Calculated properties

Na<sub>2</sub>CdSTe in P3m1, (11-20) facet, 6.8-Å-thick slab / hybrid DFT (HSE06) / calculated minimum direct energy gap: 2.484 eV